Calculated properties

Within DFT-r2SCAN, Mg3CdO4 [Pmmm] is found to have an average volume per atom of 10.4 Å3/atom.